{"compound": "BeHg2Zn2Te5", "space_group": "R3m", "method": "PET-OMat-S (machine-learned potential)", "volume [Å³/atom]": 31}